| compound | space group | case | theory | remark | E_vac − EF [eV] | measured |
|---|---|---|---|---|---|---|
| GeAsSe | - | point defect Al_Ge (site 2 of 2) in a sheet, on 1 of 8 sublattice sites | LDA | - | 5.8 | - |
| NaBi | - | (110) thin film, ~12 Å thick ({100} of the parent cubic lattice), outermost Na replaced by Li | PBE+rVV10L | - | 4.1 | - |
| W3MoSi8(010) surface | Immm, #71 | 11.8 Å thick | r²SCAN | - | 4.6 | - |
| Ti2SO(010) surface | Imm2, #44 | 6.1 Å thick | GGA-PBE | - | 2.9 | - |
| Ni3Cu | I4/mmm | (100) surface, 5.3 Å film | GGA-PBE | - | 4.9 | - |
| AuIn4 | Ccce | (110) surface, 11.4 Å film | GGA-PBEsol | - | 3.9 | - |
| CdIn2(001) surface | C2/m, #12 | 22.8 Å thick | GGA-PBEsol | - | 4.1 | - |
| HfAl(11-20) surface | P-6m2, #187 | 6.1 Å thick | GGA-PBEsol | - | 3.3 | - |
| MoN (molybdenum mononitride) | P6_3/mmc, #194 | (11-20)-oriented surface, 5.7 Å thick | AM05 | - | 3.9 | MoN (phase not stated): work function = 5.33 eV (capacitor top electrode material) |
| FeB-type titanium monosilicide(100) surface | Pnma, #62 | 9.8 Å thick | GGA-PBE | - | 3.0 | - |
| Sn (tin) | P6_3/mmc, #194 | (0001)-oriented surface, hydrogen-terminated film, 23.0 Å thick | PBE+D3(BJ) | - | 4.4 | - |
| Fe2PCl | P4mm, #99 | 2D sheet, 1-layer | LDA | doubtful | 3.9 | - |
| TiH2 (titanium hydride) | - | (111) thin film, about 8 Å thick, with chlorine in place of the outermost hydrogen | optB86b-vdW | - | 4.0 | - |
| Li2IrGa(110) surface | F-43m, #216 | 4.2 Å thick | GGA-PBE | - | 3.4 | - |
| CrB | Cmcm | (001) surface, 15.9 Å film | GGA-PBEsol | - | 4.8 | CrB (Cmcm): work function = 3.03 eV (298 K) |
| TiMo | - | (001) thin film, ~10 Å thick ({211} of the parent cubic lattice), outermost Ti replaced by Al | GGA-PBEsol | - | 4.5 | - |
| CoCu | C2/m | (100) surface, 12.3 Å film | GGA-PBE | - | 4.8 | - |
| CoAuSi2 | Pmn21 | (100) surface, 5.2 Å film | GGA-PBEsol | - | 4.6 | - |
| W4BO | I-4m2 | (100) surface, 4.4 Å film | GGA-PBE | - | 4.2 | - |
| CuO (cupric oxide) | P4_2/mmc, #131 | (101)-oriented surface, 5.0 Å thick | GGA-PBEsol | - | 5.6 | CuO (C2/c): work function = 5.34 eV (photoelectric threshold of semiconductor, surface possibly not fully clean) |
| B20 PtAl(001) surface | - | 9.7 Å thick | GGA-PBE | - | 4.6 | - |
| TiSi3C4(11-20) surface | P3m1, #156 | 4.7 Å thick | AM05 | - | 4.4 | - |
| MnFeSSe | Pmm2, #25 | 2D sheet, 1-layer | LDA | doubtful | 4.6 | - |
| NbV(010) surface | Cmmm, #65 | 18.6 Å thick | PW91 | - | 4.5 | - |
| Al2B2As3Sb | Cm | (010) surface, 5.6 Å film | GGA-PBEsol | - | 5.1 | - |
| Sn2S2TeSe | - | 2D sheet | r2SCAN+D3(BJ) | doubtful | 4.9 | - |
| VCrCl6 | R3, #146 | 2D sheet, 1-layer | rev-vdW-DF2 | - | 6.1 | - |
| Nb2CP MAX phase(11-20) surface | - | 8.2 Å thick | r²SCAN | - | 4.1 | - |
| C (carbon) | - | 2D sheet, in-plane strain εxx = εyy = +3.2% | HSE03 | doubtful | 4.5 | - |
| WHfO4(010) surface | Pmmm, #47 | 10.3 Å thick | optB86b-vdW | - | 5.7 | - |
| anti-CdI2-type silver oxide(11-20) surface | - | 4.6 Å thick | GGA-PBEsol | - | 5.2 | - |
| SnPtSe4 | - | neutral point defect Va_Sn in a sheet, 36-atom simulation cell, biaxially strained in-plane by -2% | LDA | - | 5.3 | - |